CHGNet 0.3.0 (machine-learned potential) predicts that CuCo$_{2}$IO$_{6}$ [R3] has a lowest optical phonon at the zone centre (negative if imaginary) of 80.95 cm⁻¹.